Simulation summary

crystal & symmetry & system & theory & remark & result \\
\hline
Sr3CoO6 & C2/m & on the lattice of Ba3CoO6 & GGA-PBEsol & - & near-E$_F$ spin polarization -97.25 %; maximum site-projected spin moment 1.503 μ_B \\
NiF3 & R-3c & on the lattice of PdF3 & DFT-LDA & doubtful & near-E$_F$ spin polarization -50.55 % \\